Calculations on the reaction N-H* + MoO2Cl2 → N-MoO2Cl* + HCl at a full inhibitor layer of acetic acid (bound by AcOH + NH2* → C2H3O2* + NH3; 4.3 per nm²), less one molecule per cell, on amorphous Si3N4 with 4.3 NH2 and 4.3 NH per nm² (1.16 nm² cell) with optB88-vdW//r2SCAN+rVV10 (remark: not checked against measurements; its edge-sharing tetrahedra may be unusually reactive; one patch of a glass that a learned potential made; the slab has a lower form) yield a ΔE‡ relative to the separated reactants of -0.11 eV, a barrier height measured from the adsorbed state of 1.18 eV, a reaction energy from the separated reactants to the adsorbed products of -0.51 eV and a ΔE, separated reactants → separated products of -0.08 eV.
With scalar-relativistic PBE0, we obtain for a neutral Cs atom interacting with a neutral Re atom in vacuum (lowest state found, impact parameter b = 0, vs. Ecm) (remark: not checked against measurements) a minimum internuclear distance at a collision energy of 300 eV of 1.019 Å, a minimum internuclear distance at a collision energy of 1000 eV of 0.762 Å and a minimum internuclear distance at a collision energy of 3000 eV of 0.561 Å.
Calculations on interstitial Se inside the layer in free-standing monolayer 2H-MoSe2 with HSE (remark: the same atoms are lower as another defect; such sites, shapes and spins missed their lab check) yield a total magnetic moment (spin only) in charge state +2 of 0.0 μB and a total magnetic moment (spin only) in charge state +1 of 1 μB.
Calculations on a Ga atom (bonded to 4 O; 3.07 Å from the defect) at an O vacancy holding two H (charge +2; as one H on metal and a hydroxyl; the missing O was bonded to 1 Ga and 3 Zn; nearest metals Ga at 1.7 Å, Zn at 2.1 Å, Zn at 2.2 Å, Zn at 2.7 Å and Ga at 3.0 Å) in amorphous In-Ga-Zn oxide (In:Ga:Zn = 1:3:2) with r²SCAN (remark: not checked against measurements; a learned potential made the glass; includes a lasting rearrangement of the glass; without the cell's charged background, about 0.2 eV higher per unit of positive charge; with the core hole its sign may differ) yield a ΔEB(Ga 1s, initial state) with respect to the pristine-film Ga average of -0.12 eV and an initial-state chemical shift of the Ga 1s XPS binding energy from the same atom's defect-free value of 0.09 eV.
With transition-state theory on r2SCAN+rVV10, we obtain for MoCl5 adsorbed on a full inhibitor layer of CF3COOH (bound by CF3COOH + OH* → C2O2F3* + H2O; 3.4 per nm²), less one molecule per cell, on a-SiO2 slab with 4.1 surface OH per nm² (in-plane cell area 1.45 nm²) (remark: not checked against measurements; one patch of a glass that a learned potential made; the slab has a lower form; with estimated vibrations) an Arrhenius activation energy of molecular desorption at 400 °C of 0.59 eV, a log10 of the prefactor of molecular desorption in s⁻¹ at 400 °C of 16.5, a log10 of the molecular desorption rate constant in s⁻¹ at 250 °C of 10.9, a log10 of the molecular desorption rate constant in s⁻¹ at 400 °C of 12.2 and a log10 of the molecular desorption rate constant in s⁻¹ at 550 °C of 12.9.
With harmonic transition-state theory on optB88-vdW//rev-vdW-DF2, we obtain for the reaction Cu(dmap)2* → Cu(CH3N(CH3)CH2C(CH3)O)(dmap)* + H* on Al-terminated θ-CuAl2(001) precovered with 21.9 Cu per nm² (1.83 nm² cell, dmap: 1-dimethylamino-2-propoxide) (remark: the same calculation in rev-vdW-DF2 missed its lab check on clean surfaces' barriers; the surface itself rearranges; a bond is so stretched that an adsorbate may be little more than its pieces; the layer has a lower arrangement that the search missed; the barrier may be far too high, as the path may not begin at the reactant's lowest pose; the layer rearranges into a lower form than its reference; the layer is metastable; may be too fast, as any rise to the separated fragments isn't counted) a log10 of the rate constant of the forward reaction in s⁻¹ at 200 °C of 0.3, a log10 of the rate constant of the forward reaction in s⁻¹ at 300 °C of 2.6 and a log10 of the rate constant of the forward reaction in s⁻¹ at 400 °C of 4.3.
Calculations on a Cl atom (in Cl3Ti; bonded to Ti, and to 2 Mo of the surface) of the adsorbed product of the step TiCl4 → TiCl3* + Cl* on O(2×1)/Mo(110) with threefold-hollow adsorption at θ_O = 0.5 (adsorbate coverage of 0.89 per nm²) with r2SCAN ΔSCF on r2SCAN+rVV10 geometries (remark: its lab check passed, but had no case like this; the product may have lower forms) yield a Cl 2p3/2 BE (vs. EF, one-point calibration to experiment) of 198.68 eV.
With RPBE on rescaled rev-vdW-DF2 geometries, we obtain for N in place of one Pt atom 2.3 Å below the Pt(111) surface (N relaxes off the site) (remark: the same calculation in rev-vdW-DF2 missed its lab check on pure metals; metastable, as the impurity lies over 1 eV lower away from the site) a substitutional incorporation energy (N source: gaseous NH3 minus 3/2 H2, Pt sink: crystalline Pt) of 3.29 eV and an impurity segregation energy, E(this site) − E(same site type 4.6 Å deep) of -0.14 eV.
Calculations on the gas-phase reaction NbCl4(NiPr2) → NbCl4 + NiPr2 with ωB97M(2)//PBE0-D3(BJ) (remark: not checked against measurements) yield a reaction enthalpy for bond cleavage at 298 K of 262.3 kJ/mol.
Calculations on Au on Hf's site in monoclinic HfO2 (space group P21/c) (net spin 1 μB at charge -2 and 0 μB at charge -3) with r²SCAN (remark: it has rearranged away from the named sites; such values missed their lab check) yield a Franck–Condon relaxation energy in charge state -2 after a vertical transition from charge state -3 of 1.93 eV and a Franck–Condon relaxation energy in charge state -3 after a vertical transition from charge state -2 of 1.54 eV.
Calculations on gaseous B(SH) (name: (sulfanyl)boron) with ωB97M-V//ωB97X-D3(BJ) yield an energy of the relaxed cation relative to the cation at the neutral geometry of -0.15 eV and an anion relaxation energy (E_relaxed − E_neutral geometry) of -0.26 eV.
Calculations on the etch step (*Si)2(*SiH)SiF + HF(g) → (*Si)(*SiH)SiF2 + *SiH (HF breaking the Si-Si back bond; biaxially strained by +2%) on Si(100)(2×1) with two H atoms per dimer (one on each Si) (A_cell = 1.23 nm²) with r2SCAN+rVV10 (remark: this method missed its lab check on barriers) yield a barrier height ΔE‡ above the adsorbed pre-reaction complex of 1.53 eV, a saddle-point energy relative to the separated-reactant asymptote of 1.13 eV and an Ea,rev of 2.09 eV.